| Formula | Space group | System | Functional | Remark | Result |
|---|---|---|---|---|---|
| amorphous indium gallium zinc oxide with an atomic ratio of In:Ga:Zn = 4:1:1 | - | O atom (neighbours Ga at 1.85 Å (which has 5 O), In at 2.17 Å (6 O), In at 2.23 Å (7 O), Zn at 2.46 Å (5 O); 2.44 Å from the defect) at interstitial H (charge -1; as H on metal; nearest metals Zn at 1.6 Å, In at 1.9 Å, Ga at 2.8 Å, In at 2.9 Å and Ga at 3.0 Å) | r²SCAN | not checked against measurements; a learned potential made the glass; usually not the lowest form at this charge; includes a lasting rearrangement of the glass; without the cell's charged background, about 0.2 eV higher per unit of positive charge; with the core hole its sign may differ | initial-state O 1s binding-energy shift (relative to its element's mean in the defect-free film) -0.90 eV; initial-state O 1s binding-energy shift (relative to the same atom without the defect) -0.56 eV |
| bare Co(0001) | - | ordered monolayer of the phosphonic acid C18H39O3P (R-PO(OH)2 → RPO3* + H2, R = octadecyl), 3.81 molecules per nm², 1 per cell | optB88-vdW on rev-vdW-DF2 geometries | not checked against measurements | reaction energy per molecule (from the uncoated surface and the gas, negative if favourable) -3.04 eV |
| Ti3SiC2 | P63/mmc | Cr_i diffusion | RPBE on r²SCAN geometries | not checked against measurements | migration barrier (within the (001) plane) 0.85 eV; upper bound on the migration barrier (in all three dimensions) 5.66 eV; solution energy at the highest saddle (against bulk Cr) 2.73 eV |
| free-standing (111) slab of polar orthorhombic (Pca21) ZrO2 with 6 cation layers | - | polar axis c, with 1 × (OH⁻ added on the positive face and H⁺ added on the negative face), doped with 2 Gd for Zr and 1 O vacancy per 46 Å² cell, dopants in the outermost cation layer at the polarization's negative face | LDA on r²SCAN+rVV10 geometries | the same calculation in r2SCAN+rVV10 missed its lab check; includes a lasting rearrangement of the host; the doped film is only metastable with the dopants in the middle | segregation energy from the film's middle (negative if favorable) -0.615 eV per Gd |
| antiparallel bilayer of WGe2N4 sliding from AbBcBbA BaAcAaB to AbBcBbA CbBaBbC stacking | - | sites lettered from the bottom, anions in capitals | optB86b-vdW | not checked against measurements; this method probably binds layers somewhat too strongly | interlayer binding energy (in AbBcBbA BaAcAaB stacking) 28.80 meV/Å²; sliding barrier (out of AbBcBbA BaAcAaB stacking) 42.25 meV per unit cell; sliding barrier per area (out of AbBcBbA BaAcAaB stacking) 5.386 meV/Å²; sliding barrier (out of AbBcBbA CbBaBbC stacking) 1.64 meV per unit cell |
| [AsO2(H3SiO4)2]⁻ in aqueous solution | - | tetrahedral, singlet, ligand bound by 2 O, protonated at O ×6; ligand, in any protonation state: silicate | ωB97M-V/SMD//B3LYP-D4 with no outer waters | - | HOMO energy -10.672 eV; LUMO energy (may be a diffuse state) 0.483 eV; continuum solvation energy -303.5 kJ/mol; dipole moment (about the center of mass) 10.36 D |
| hydroxylated α-cristobalite SiO2(101) (single silanols, 4.9 OH/nm²) | - | reaction O-Sn(OMe)3* + H2O → O-Sn(OH)(OMe)2* + MeOH (co-reactant's ligand exchange; following O-H* + Sn(OMe)4 → O-Sn(OMe)3* + MeOH; the grafted Sn is bonded to one O and one OH of the surface), 1.63 nm² cell | HSE06-D3(BJ)//r²SCAN+rVV10 | r2SCAN+rVV10 missed its lab check on barriers | activation barrier (from the adsorbed state) 0.43 eV; transition-state energy (relative to the separated reactants) -0.44 eV; reverse barrier (from the adsorbed products) 0.36 eV; overall barrier (largest rise from any state to a later one, desorption included) 0.95 eV |
| θ-TaN(0001)-Ta termination, clean | - | etch step CH3F(g) → CH3 (on 3 Ta) + F (on 3 Ta) (CH3F breaking its C-F bond), 0.89 nm² cell | r²SCAN+rVV10 | not checked against measurements; its electronic state is in doubt; the surface is metastable, as it has a lower form | adsorption energy before reaction (negative if bound) -0.53 eV; reaction energy (from the separated reactants to the product) -4.89 eV |
| zinc-blende BP | F-43m | substitutional cadmium impurity at the boron site (Cd_B) | DD-RSH-CAM | not converged with the cell's size; this method missed its lab check | transition level above valence band (+1/0) 0.31 eV; transition level below conduction band (+1/0) 1.65 eV; transition level above valence band (0/-1) 0.81 eV; transition level below conduction band (0/-1) 1.15 eV |
| (CH3)2CHOH adsorbed on pristine Pt(111) | - | coverage 0.94 per nm², intact | rev-vdW-DF2 | the same calculation in r2SCAN+rVV10 missed its lab check | adsorption energy (negative if bound) -0.73 eV |
| Si(100)-(2×1), with one NH2 and one H on each dimer, and every NH2 on the same side of the row | - | etch step (*Si)2(*SiH)Si(NH2) + HCl(g) → (*Si)2(*SiH)SiCl + NH3(g) (HCl replacing NH2), 1.18 nm² cell | r²SCAN+rVV10 | a proton is already shared or passed in the adsorbed state; the saddle covers only a later part of the step | zero-point correction to the activation barrier (from the adsorbed state) -0.03 eV |
| alpha-quartz GeO2 | P3121 | substitutional yttrium impurity at the germanium site (Y_Ge), charge +2, spin 3/2, about C1 symmetry, nucleus: O with 1 Ge at 1.82 Å and 1 Y at 2.39 Å, 2.9 Å from the atom with the most spin | HSE06 | a lower, rearranged state exists; a state with opposed spins is lower; the ground state is unsure | isotropic ¹⁷O hyperfine coupling a -17.7 MHz; axial ¹⁷O hyperfine coupling b (A∥ = a + 2b) -44.8 MHz; quadrupole coupling eQVzz/h of ¹⁷O -14.0 MHz; field-gradient asymmetry η 0.75; net spin on the atom (in its Voronoi cell) 0.925 electrons; net s spin on the atom (in its PAW sphere) 0.013 electrons |